Calculated properties

Calculations on Au1 Pt9 Sn2 (P4/mmm) (+2% biaxial strain in the (001) plane) with r2SCAN yield an out-of-plane strain ε_⊥ for the (001) orientation of -2.928 %.